In4Se3 [Pnnm, #58]
functional: r2SCAN
r2SCAN-calculated ε_inf: 12.97

CuGaAl2S5 [C2]
functional: derived from HSE06, and from the study of doping limits (r2SCAN, against HSE06's band edges)
separation of the n-type and p-type Fermi-level pinning energies: 1.09 eV

SrMgSbCl [P6_3mc, #186]
functional: HSE06 with spin-orbit coupling where it matters, at 300 K
HSE06 density-of-states hole mass mdh: 0.61 m_e

ZnCl2 [P-3m1, #164]
functional: HSE06
computed band gap Eg: 5.85 eV

(201)-oriented Pd4AgHg3 surface [P4/mmm, #123]
functional: r2SCAN
E_ads(H) from r2SCAN: -0.40 eV
E_ads(S) from r2SCAN: -0.78 eV
r2SCAN-calculated ΔΔE_ads(H − S): 0.38 eV

(101)-oriented BaSr7Zn8O16 surface [Pm, #6]
functional: r2SCAN
surface formation energy: 0.92 J/m^2

Tl5Cu4Sc10S20 [Cmcm]
functional: r2SCAN+rVV10
V/N: 20.4 Å³ per atom

thoreaulite (SnTa2O6)
functional: r2SCAN+rVV10
shear modulus G: 73 GPa
elastic modulus (E): 185 GPa